Computed values

compound & space group & case & functional & remark & E$_{vac}$ − E$_F$ [eV] & observed \\
\hline
PdTe$_2$ & - & thin (10-10)-oriented layer, about 11 Å thick, with Se for the outermost Te & GGA-PBE & - & 5.2 & - \\
Sb & - & (0001) film, about 15 Å thick, with Bi for the outermost Sb & GGA-PBEsol & - & 3.8 & - \\
CoGe & - & (100) film, about 11 Å thick & GGA-PBEsol & - & 4.6 & - \\
TaNbAl6 & C2/m & (010) surface, 7.7 Å film & r²SCAN & - & 4.4 & - \\
TaSiC$_2$ (11-20) surface & No. 156 & 6.4 Å film & GGA-PBE & - & 4.1 & - \\
TiSSe & - & neutral selenium vacancy in a sheet, 36-atom cell & GGA-PBE & doubtful & 5.4 & - \\
Hf$_3$VSe$_8$ & No. 12 & 2D sheet, 1 layer & PBE+D3(BJ) & doubtful & 5.2 & - \\
B20 MnSi (001) surface & No. 198 & 9.0 Å film & GGA-PBEsol & - & 4.4 & - \\
ordered W$_{0.8}$Mo$_{0.2}$ (0001) surface & No. 166 & 4.6 Å film & GGA-PBE & - & 3.9 & - \\
Ta$_2$NbRu$_3$ (110) surface & No. 123 & 4.3 Å film & GGA-PBEsol & - & 4.5 & - \\
Ti & - & thin (10-10)-oriented layer, about 10 Å thick & GGA-PBEsol & - & 3.9 & - \\
β-Sn (001) surface & No. 141 & 4.0 Å film & DFT-LDA & doubtful & 4.8 & Sn (β (white), I41/amd): work function 4.42 eV (photoelectric) \\
WMoN2 & P3m1 & (11-20) surface, 7.3 Å film & GGA-PBEsol & - & 4.3 & - \\
Cu & - & thin (001)-oriented layer, about 7 Å thick, with Co for the outermost Cu & GGA-PBEsol & - & 4.9 & - \\
PtSe2 & - & P substituting for Se in a sheet, 1 in 24 & GGA-PBEsol & - & 5.2 & - \\
FeGa$_3$ (001) surface & No. 136 & 6.6 Å film & AM05 & doubtful & 4.2 & - \\